Q: What does ωB97M-V//ωB97X-D3(BJ) give for the gas-phase dissociation RhCp(CO)(CNMe)⁻ → RhCp(CO)⁻ + CNMe (CNMe: methyl isocyanide) (remark: not checked against measurements)?
A: The dissociation energy at 0 K is 0.82 eV.

Q: What does ωB97M-V//ωB97X-D3(BJ) give for the gas-phase dissociation SiMe2(OH)⁺ → SiMe(OH)⁺ + CH3 (remark: not checked against measurements)?
A: The dissociation energy at 0 K is 4.25 eV.

Task: estimate the ωB97M-V//ωB97X-D3(BJ) result for the gas-phase dissociation CH2FCHF⁺ → CH2FCF + H⁺ (parent molecule: 1,2-difluoroethyl radical) (remark: not checked against measurements).
Answer: dissociation energy at 0 K 8.80 eV

Q: What does ωB97M-V//ωB97X-D3(BJ) give for the gas-phase dissociation Si(CF3)F2⁻ → SiF2⁻ + CF3 (remark: not checked against measurements)?
A: The dissociation energy at 0 K is 3.92 eV.

Q: What does ωB97M-V//ωB97X-D3(BJ) give for the gas-phase dissociation IrCl(PF3)⁺ → IrCl⁺ + PF3 (remark: not checked against measurements)?
A: The dissociation energy at 0 K is 2.43 eV.

Q: What does ωB97M-V//ωB97X-D3(BJ) give for the gas-phase dissociation SeCl(NHMe)⁻ (in loosely held pieces) → SeCl⁻ + NHMe (remark: not checked against measurements)?
A: The dissociation energy at 0 K is 1.90 eV.

Task: estimate the ωB97M-V//ωB97X-D3(BJ) result for the gas-phase dissociation Rh(OMe)3⁺ → Rh(OMe)2 + OCH3⁺ (rearranged) (remark: not checked against measurements).
Answer: dissociation energy at 0 K 1.01 eV

Task: estimate the ωB97M-V//ωB97X-D3(BJ) result for the gas-phase dissociation ZrCp(NH2)⁻ → ZrCp + NH2⁻ (remark: not checked against measurements; a ground state's spin is unsure).
Answer: dissociation energy at 0 K 4.15 eV

Q: What does ωB97M-V//ωB97X-D3(BJ) give for removal of one neutral hydrogen atom from gaseous SnH3(OH)⁻ to leave SnH2(OH)⁻ (remark: not checked against measurements; the ion is at best metastable)?
A: The dissociation energy at 0 K is 0.99 eV.

Q: What does ωB97M-V//ωB97X-D3(BJ) give for the reaction CHCl⁺(g) → CH⁺(g) + Cl(g) (remark: not checked against measurements)?
A: The dissociation energy at 0 K is 5.62 eV.

Task: estimate the ωB97M-V//ωB97X-D3(BJ) result for the gas-phase dissociation RuCl(OH)⁻ → RuCl⁻ + OH (remark: not checked against measurements).
Answer: dissociation energy at 0 K 4.50 eV

Task: estimate the ωB97M-V//ωB97X-D3(BJ) result for the gas-phase dissociation Ru(MeCp)(NH2)⁺ → Ru(NH2) + MeCp⁺ (remark: not checked against measurements; a ground state's spin is unsure).
Answer: dissociation energy at 0 K 5.56 eV

Q: What does ωB97M-V//ωB97X-D3(BJ) give for the gas-phase dissociation HfCp2(OMe)⁻ → HfCp(OMe)⁻ + Cp (remark: not checked against measurements; more diffuse functions might bind the anion more; the ion is at best metastable)?
A: The dissociation energy at 0 K is 4.07 eV.

Q: What does ωB97M-V//ωB97X-D3(BJ) give for the reaction IrO2H⁺(g) → Ir(O)H⁺(g) + O(g) (remark: not checked against measurements; unsure, as CCSD(T) disagrees)?
A: The dissociation energy at 0 K is 4.06 eV.

Task: estimate the ωB97M-V//ωB97X-D3(BJ) result for the gas-phase reaction SiOClBr⁻ → SiOCl + Br⁻ (remark: not checked against measurements).
Answer: dissociation energy at 0 K 2.17 eV

Task: estimate the ωB97M-V//ωB97X-D3(BJ) result for the gas-phase dissociation Ge(OMe)3⁺ → Ge(OMe)2 + OCH3⁺ (rearranged) (remark: not checked against measurements).
Answer: dissociation energy at 0 K 1.48 eV

Task: estimate the ωB97M-V//ωB97X-D3(BJ) result for the gas-phase reaction In(SiH3)⁻ → In + SiH3⁻ (remark: not checked against measurements).
Answer: dissociation energy at 0 K 1.33 eV

Task: estimate the ωB97M-V//ωB97X-D3(BJ) result for the gas-phase dissociation SnF(dmamp)⁻ (rearranged) → Sn(dmamp) + F⁻ (dmamp: 1-dimethylamino-2-methyl-2-propoxo) (remark: not checked against measurements).
Answer: dissociation energy at 0 K 2.36 eV

Task: estimate the ωB97M-V//ωB97X-D3(BJ) result for the unimolecular decomposition ZrF⁻ → Zr⁻ + F in vacuum (remark: not checked against measurements; an atom's spin-orbit lowering may be too small).
Answer: dissociation energy at 0 K 6.85 eV

Task: estimate the ωB97M-V//ωB97X-D3(BJ) result for the gas-phase dissociation ZrCl4(thf)⁻ → ZrCl3(thf) + Cl⁻ (thf: tetrahydrofuran) (remark: not checked against measurements).
Answer: dissociation energy at 0 K 2.40 eV

Task: estimate the ωB97M-V//ωB97X-D3(BJ) result for removal of one neutral chlorine atom from gaseous HfCl4(C2H4)⁻ to leave HfCl3(C2H4)⁻ (remark: not checked against measurements).
Answer: dissociation energy at 0 K 3.69 eV

Task: estimate the ωB97M-V//ωB97X-D3(BJ) result for removal of one neutral iodine atom from gaseous CFBr2I⁻ to leave CFBr2⁻ (remark: not checked against measurements).
Answer: dissociation energy at 0 K 1.16 eV

Task: estimate the ωB97M-V//ωB97X-D3(BJ) result for the gas-phase dissociation AlMe(hfac)⁺ → AlMe + hfac⁺ (rearranged) (hfac: hexafluoroacetylacetonato) (remark: not checked against measurements).
Answer: dissociation energy at 0 K 8.27 eV

Task: estimate the ωB97M-V//ωB97X-D3(BJ) result for the gas-phase dissociation Me2NNH2⁺ → NMe2 + NH2⁺ (parent molecule: 1,1-dimethylhydrazine) (remark: not checked against measurements).
Answer: dissociation energy at 0 K 6.53 eV